| crystal | system | functional | remark | change in defect formation energy at -1.5% volumetric strain under hydrostatic deformation, charge state +2, Fermi level at the VBM [meV] | change in defect formation energy at +1.5% volumetric strain under hydrostatic deformation, charge state +2, Fermi level at the VBM [meV] | E_f(ε) − E_f(0) for charge state q = +2 with E_F at the VBM, biaxial strain ε = -2% in the (001) plane, most favorable orientation [meV] | E_f(ε) − E_f(0) for charge state q = +2 with E_F at the VBM, biaxial strain ε = +2% in the (001) plane, most favorable orientation [meV] | change in defect formation energy at -1% strain under uniaxial stress along [110] for charge state +2, most favorable orientation, Fermi level at the VBM [meV] | change in defect formation energy at +1% strain under uniaxial stress along [110] for charge state +2, most favorable orientation, Fermi level at the VBM [meV] |
|---|---|---|---|---|---|---|---|---|---|
| c-Si | Zr_i, charge-state-specific ground-state geometry | HSE | the spin is unsure | 168 | -160 | 454 | 54 | 205 | 6 |